Task: estimate the transition-state theory on r2SCAN+rVV10 result for the reaction Mo(MeCp)(CO)2(NO) → O* + C8H7MoNO2* (Mo(MeCp)(CO)2(NO) = dicarbonyl(methylcyclopentadienyl)(nitrosyl)molybdenum) on clean W(110) (supercell area 1.13 nm², p$_{gas}$ = 10 Pa) (remark: this method missed its lab check on sticking probabilities; an upper limit; no saddle was found).
Answer: log10 of the reaction probability per collision (250 °C) 0.0

Q: What does transition-state theory on optB88-vdW//r2SCAN+rVV10 give for the reaction N-H* + MoOCl4 → N-MoOCl3* + HCl on AlN(0001) with three NH$_2$ and one NH$_3$ per four surface Al atoms (supercell area 1.00 nm², p$_{gas}$ = 10 Pa) (remark: r2SCAN+rVV10 missed its lab check on sticking probabilities; other bonds change too; the polar slab has an unscreened field)?
A: The log10 of the reaction probability per collision (250 °C) is -3.8.

Q: What does transition-state theory with Eckart tunneling on ωB97M-V//ωB97X-D3(BJ) give for the gas-phase abstraction Ti(N(CH3)2)4 + CH3 → Ti(CH3NCH2)(N(CH3)2)3 + CH4 (remark: not checked against measurements)?
A: The log10 of the reaction probability per collision (100 °C, high-pressure limit) is -7.7, the log10 of the reaction probability per collision (200 °C, high-pressure limit) is -6.9, the log10 of the reaction probability per collision (300 °C, high-pressure limit) is -6.4 and the log10 of the reaction probability per collision (400 °C, high-pressure limit) is -5.9.

Task: estimate the transition-state theory with Eckart tunneling on ωB97M-V//ωB97X-D3(BJ) result for the gas-phase reaction MoO$_2$Br$_2$ + CH$_3$OH → MoO$_2$(CH$_3$O)Br + HBr (remark: this method missed its lab check on rates).
Answer: log10 of the reaction probability per collision (100 °C, high-pressure limit) -9.7, log10 of the reaction probability per collision (200 °C, high-pressure limit) -8.8, log10 of the reaction probability per collision (300 °C, high-pressure limit) -8.1 and log10 of the reaction probability per collision (400 °C, high-pressure limit) -7.6

Task: estimate the transition-state theory with Eckart tunneling on ωB97M-V//ωB97X-D3(BJ) result for the gas-phase reaction WF6 + cyclo[OSiH2OSiH2OSiH2] → W(OSiH2OSiH2OSiH2F)F5 (second reactant: a molecular model of a siloxane ring of three Si; surface modeled: silica) (remark: not checked against measurements; part of the path wasn't followed, so the barrier may be higher).
Answer: log10 of the reaction probability per collision (100 °C, high-pressure limit) -15.1, log10 of the reaction probability per collision (200 °C, high-pressure limit) -13.0, log10 of the reaction probability per collision (300 °C, high-pressure limit) -11.6 and log10 of the reaction probability per collision (400 °C, high-pressure limit) -10.6

Task: estimate the transition-state theory on optB88-vdW//r2SCAN+rVV10 result for the reaction [C4H9O3P]H* + HfCl4 → [C4H9O3P]HfCl3* + HCl at a full inhibitor layer of butylphosphonic acid (bound by BuPO3H2 + OH* → PC4H10O3* + H2O; 3.4 per nm²) on amorphous MoO$_3$, OH coverage 4.1 nm⁻² (native MoOx model) (supercell area 1.46 nm², p$_{gas}$ = 10 Pa) (remark: not checked against measurements; from a constrained structure, not a true saddle; one patch of a glass that a learned potential made; with estimated vibrations).
Answer: log10 of the reaction probability per collision (250 °C) 0.0

Task: estimate the transition-state theory with Eckart tunneling on ωB97M-V//ωB97X-D3(BJ) result for the gas-phase ligand exchange via proton transfer NbF$_5$ + (CH$_3$)$_3$CNH$_2$ → Nb((CH$_3$)$_3$CNH)F$_4$ + HF (remark: this method missed its lab check on rates; the pair may be trapped as a complex).
Answer: log10 of the reaction probability per collision (100 °C, high-pressure limit) -10.2, log10 of the reaction probability per collision (200 °C, high-pressure limit) -9.1, log10 of the reaction probability per collision (300 °C, high-pressure limit) -8.3 and log10 of the reaction probability per collision (400 °C, high-pressure limit) -7.8

Task: estimate the transition-state theory with Eckart tunneling on ωB97M-V//ωB97X-D3(BJ) result for the gas-phase ligand-exchange reaction SiH(CH$_3$)$_3$ + Zn(C$_2$H$_5$)$_2$ → SiH(CH$_2$CH$_3$)(CH$_3$)$_2$ + Zn(C$_2$H$_5$)(CH$_3$) (remark: not checked against measurements).
Answer: log10 of the reaction probability per collision (100 °C, high-pressure limit) -32.5, log10 of the reaction probability per collision (200 °C, high-pressure limit) -27.0, log10 of the reaction probability per collision (300 °C, high-pressure limit) -23.3 and log10 of the reaction probability per collision (400 °C, high-pressure limit) -20.7